Computed values

- InSnF3 (Cmcm): r2SCAN+rVV10 (remark: has imaginary modes) most negative phonon frequency -39 cm-1, largest phonon frequency in the Brillouin zone 460 cm-1, frequency of the uppermost LO branch as q → 0 460 cm-1
- CaGa2O(BO3)2 (R32): r2SCAN meta-GGA (remark: has imaginary modes) most negative phonon frequency -57 cm-1, largest phonon frequency in the Brillouin zone 1386 cm-1, frequency of the uppermost LO branch as q → 0 1386 cm-1
- La2ZrN2Se2 (I4/mmm): r2SCAN meta-GGA (remark: has imaginary modes) most negative phonon frequency -182 cm-1, largest phonon frequency in the Brillouin zone 803 cm-1, frequency of the uppermost LO branch as q → 0 616 cm-1
- AgInSe2 (R3m): r2SCAN+rVV10 (remark: has imaginary modes) most negative phonon frequency -17 cm-1
- Sc5NCl8 (C2/m): r2SCAN meta-GGA (remark: has imaginary modes) most negative phonon frequency -226 cm-1
- K3YSi2O7 (P6_3/mmc): r2SCAN meta-GGA (remark: has imaginary modes) most negative phonon frequency -45 cm-1, largest phonon frequency in the Brillouin zone 1107 cm-1
- Sn2P2S6 (R-3): r2SCAN+rVV10 (remark: has imaginary modes) most negative phonon frequency -22 cm-1, largest phonon frequency in the Brillouin zone 588 cm-1, frequency of the uppermost LO branch as q → 0 588 cm-1
- Ba2BiZrO6 (P-1): r2SCAN meta-GGA (remark: has imaginary modes) most negative phonon frequency -455 cm-1